Simulation summary

r2SCAN gives Ga₂Rh₃Sr [P6/mmm, hexagonal] a zz component of the Sr electric-field-gradient tensor in its principal axis system of 3.49 ×10²¹ V/m², a η_Q(Sr) of 0.00, a size of the Sr NMR quadrupolar coupling C_Q of 25.7 MHz, a highest NQR transition frequency for Sr of 4.29 MHz, a zz component of the Rh electric-field-gradient tensor in its principal axis system of -6.46 ×10²¹ V/m² and a η_Q(Rh) of 0.80.
r2SCAN gives NiSc₃ [Immm, orthorhombic] a D(E_F) of 1.05 per eV per atom.
r²SCAN+rVV10 shifted to the HSE06 gap predicts that Na2Sb5O3(SCN)2F9 [P-1] has a zero-frequency electronic refractive index of 1.93, an ion-clamped dielectric constant of 3.72, a n at 589 nm of 2.00, a birefringence Δn at long wavelengths of 0.231, a 589 nm birefringence of 0.264 and an Abbe number of 19.
r2SCAN gives ordered Ba₀.₅Sr₀.₅Sn₀.₅Ge₀.₅ [Amm2, orthorhombic] an elastic stiffness C11 of 66.5 GPa, an elastic stiffness C12 of 22.6 GPa, an elastic stiffness C13 of 14.3 GPa, an elastic stiffness C22 of 69.3 GPa, an elastic stiffness C23 of 23.7 GPa and an elastic stiffness C33 of 55.2 GPa.
r2SCAN gives Ti₅Ge₂Sb₂ [Cmce, orthorhombic] a Bader volume averaged over Ti sites of 11.6 Å^3, a Bader volume averaged over Ge sites of 22.0 Å^3 and a Bader volume averaged over Sb sites of 30.1 Å^3.
r²SCAN+U gives FeSbO4 [I-4m2] a size of the spin moment per iron atom with spin-orbit interaction included of 3.97 μB.
r²SCAN+rVV10 predicts that WTa₂Te₆ [C2/m, monoclinic] has an elastic stiffness C11 of 42.8 GPa, an elastic stiffness C12 of 22.3 GPa, an elastic stiffness C13 of 25.9 GPa, an elastic stiffness C22 of 124 GPa, an elastic stiffness C23 of 19.8 GPa and an elastic stiffness C33 of 116 GPa.
r2SCAN predicts that RhPdGa [I4mm] has an absorptive part of the interband relative permittivity at 3 eV of 11 and an absorptive part of the interband relative permittivity at 5 eV of 6.0.
r²SCAN+rVV10 predicts that TcCsBr₆ [C2/m, monoclinic] has a zz component of the Cs electric-field-gradient tensor in its principal axis system of 3.77 ×10²¹ V/m², a η_Q(Cs) of 0.39, a size of the Cs NMR quadrupolar coupling C_Q of 0.313 MHz, a highest NQR transition frequency for Cs of 0.066 MHz, a zz component of the Tc electric-field-gradient tensor in its principal axis system of 2.69 ×10²¹ V/m² and a η_Q(Tc) of 0.69.
r²SCAN+U+rVV10 gives Rb2MnGeI6 [P1] a Bader volume averaged over Rb sites of 31.6 Å^3, a Bader volume averaged over Mn sites of 16.1 Å^3, a Bader volume averaged over Ge sites of 21.0 Å^3 and a Bader volume averaged over I sites of 53.2 Å^3.
r²SCAN+rVV10 gives V₂PdSe₆ [C2/m, monoclinic] a mean atomic volume of 20.3 Å^3/atom.
r2SCAN predicts that Pu₂H₃Cl [P3̄m1, trigonal] has an unscreened Drude plasma frequency ħω_p of 0.55 eV, a minimum Drude plasma frequency over polarization directions of 0.05 eV, a lowest plasmon frequency of 13.74 eV, an α_s (opaque sample) of 69 %, a light transmittance τ_v of a 10 nm layer of 50 % and a width of the photon-energy range with hyperbolic dispersion of 0.00 eV.
GW (G0W0@HSE06) predicts that ordered Mg₀.₅Hg₀.₅SnAs₂ [I4̄, tetragonal] has a calculated bandgap of 0.56 eV.
r2SCAN gives AlNa₃O₃ [P2₁/c, monoclinic] a mean atomic volume of 13.0 Å^3/atom.
r2SCAN predicts that Ni₄DyAs₂ [P4₂/mnm, tetragonal] has a reflectance at a wavelength of 450 nm of 43 %, a reflectance at a wavelength of 550 nm of 47 %, a reflectance at a wavelength of 633 nm of 53 % and a reflectance at a wavelength of 650 nm of 53 %.
r²SCAN+U gives TaNiBiO₆ [P4₂nm, tetragonal] a ⟨q_Bader⟩(Bi) of 2.67 e, a ⟨q_Bader⟩(Ni) of 1.41 e, a ⟨q_Bader⟩(Ta) of 3.06 e and a ⟨q_Bader⟩(O) of -1.19 e.